First-principles data

bare InP(110) following bromine adsorption, 2.7 × 10¹⁴ cm⁻² Br added (cell area 1.47 nm²) was studied in r²SCAN+rVV10 (remark: a rebuilt layer, which a real surface needn't reach; from a provisional projection), where its mean Br-In ICOHP (added Br bonded to 2 In) equals -3.42 eV and its mean Br-In bond order ICOBI (added Br bonded to 2 In) equals 0.55.